## Li2SnGeS4 in Cm, (100) in-plane biaxial strain of -1.5%, no out-of-plane cell relaxation
DFT-LDA results
conduction-band effective mass: 0.43 mₑ

## AtIBr2 in Cmc21
TASK results
remark: doubtful
conduction-band effective mass: 0.43 mₑ

## C5H3Cl2HgI2P in C2/c
DFT-LDA results
remark: doubtful
conduction-band effective mass: 1.18 mₑ

## Cl3F in Cmc21
HSE06+D3 results
conduction-band effective mass: 1.59 mₑ

## Xe in Fm-3m, at p = 4.5 GPa
DFT-LDA results
conduction-band effective mass: 0.44 mₑ

## NaAcPb2S4 in Cccm
r²SCAN results
remark: doubtful
conduction-band effective mass: 0.27 mₑ

## Mg2CdSnO4 in Imm2
LMBJ results
conduction-band effective mass: 0.75 mₑ

## mixed-valence perovskite CsAuBr3, (001)-plane biaxial strain: -2.4%
revTPSS results
conduction-band effective mass: 0.12 mₑ